crystal, symmetry, system, theory, remark, result
scandium indium nitride Sc3InN4, "C2/m, No. 12", -2% equibiaxial strain in (001), PBE, -, mh* (harmonic average over directions) 0.613 mₑ; strain energy 12.57 meV per atom; average in-plane stress (tensile positive) -8.611 GPa
cesium magnesium bromide Cs3MgBr5, "I4/mcm, No. 140", -, r2SCAN, doubtful, mh* (harmonic average over directions) 2.725 mₑ
Pb2ZrTiO6, Pmm2, "+2.4% biaxial strain in the (010) plane, other dimensions held", PBE, doubtful, mh* (harmonic average over directions) 0.633 mₑ
ZrHfGe2O8, "C222, No. 21", -, r2SCAN, doubtful, mh* (harmonic average over directions) 4.124 mₑ